Simulation summary

## monoclinic AgAlO8SSe (No. 8)
PBEsol results
remark: doubtful
hole effective mass mh* harmonically averaged over directions: 3.649 m_e

## tetragonal MoRuTaV (No. 99), W substitutional on Mo (W_Mo), 1 out of 8
SOGGA results
remark: doubtful: it includes the strain energy of another functional's geometry
substitution energy: 0.2 eV

## monoclinic Ag2Au7Cu (No. 6)
PET-OMat-S (machine-learned potential) results
G_Hill: 16.95 GPa
E_Hill: 48.60 GPa
frequency of the highest optical mode at Γ in the computed cell: 177.2 1/cm
Voigt-Reuss-Hill Poisson ratio ν_VRH: 0.434
vL (polycrystal): 3.023 km/s
transverse wave speed cT in a polycrystalline solid: 1.034 km/s

## HfZrSn (P4/nmm), (100) surface, 10.2 Å film
MACE-MPA-0 (machine-learned potential) results
E_surf: 1.5 J/m^2

## (110) tetragonal Au3Hf2Pd surface (No. 99), d_slab = 9.9 Å
r²SCAN+rVV10+SOC results
workfunction: 4.7 eV

## orthorhombic Co2Sc3Si3 (No. 63)
r2SCAN results
D(E) averaged from about 0.4 eV below to about 0.4 eV above EF: 0.611 states/eV per atom

## Al5PSb4 (R3m), Pb substituting for Al (site 1 of 5), 1 in 20
AM05 results
remark: doubtful: the moment doesn't fit the electron count, so bands are partly filled on this k-mesh
M_tot per cell: 0.517 Bohr magnetons
highest spin moment of any atom: 0.066 Bohr magnetons

## Hf2ZrVSe8 (P2/m), Ti substituting for Hf (site 1 of 2), 1 in 4
HSE06+D3(BJ) results
M_tot per cell: 2.437 Bohr magnetons
highest spin moment of any atom: 1.622 Bohr magnetons

## orthorhombic B2NbZr (No. 38), neutral Zr vacancy defect (v_Zr), supercell size: 28 atoms
r2SCAN results
D(E) averaged from about 0.4 eV below to about 0.4 eV above EF: 0.420 states/eV per atom

## rhombohedral CdCl6Na2Sn (No. 146), I substitutional on Cl (I_Cl) (site 1 of 2), 1 out of 24
PET-OMat-S (machine-learned potential) results
substitution energy: 1.1 eV

## triclinic Ca4In8NO15 (No. 1)
HSE06 results
remark: doubtful
theoretical largest eigenvalue gap in the neighborhood of the Fermi level: 1.940 eV

## hexagonal La6RhTe2 (No. 189)
mBEEF results
D(E) averaged from about 0.4 eV below to about 0.4 eV above EF: 1.018 states/eV per atom